DFT results

We ran r2SCAN meta-GGA on the (100) surface of Sr6Mg23Bi (space group Fm-3m) (another cut) and found that its γ_surf is 0.69 J/m2.